Simulation summary

hydroxylated m-HfO2(-111) slab with 2.3 singly coordinated and 2.3 bridge-bonded OH groups per nm² of surface, surface Hf atom (bonded to 6 O, and to N of the adsorbate; 1.8 Å below the adsorbate-free surface's top heavy atom) beside intact adsorbed trisilylamine, coverage 0.76 × 10¹⁴ cm⁻²; r²SCAN ΔSCF on r²SCAN+rVV10 geometries (remark: its lab check passed, but had no case like this; its calibration, in a metal, may not carry over; less sure for a transition metal in a compound); Hf 4f7/2 XPS binding energy referred to the vacuum level of the surface before adsorption and calibrated to a single measured peak: 21.35 eV
α-cristobalite SiO2 (101) with silanol number αOH = 4.9 nm⁻² (single silanols), Hf atom (in Cl2HfO; bonded to O and 2 Cl, and to 2 O of the surface) of the adsorbed product of the step O-HfCl3* + O → O-HfOCl2* + Cl (earlier: HfCl4 binds at O-H and loses Cl as HCl), coverage 0.61 × 10¹⁴ cm⁻²; r²SCAN ΔSCF on r²SCAN+rVV10 geometries (remark: its lab check passed, but had no case like this; its calibration, in a metal, may not carry over; the product may have lower forms; less sure, as electrons probably drifted into a level that the hole pulls down; less sure for a transition metal in a compound); Hf 4f7/2 XPS binding energy referred to the vacuum level of the surface before adsorption and calibrated to a single measured peak: 23.09 eV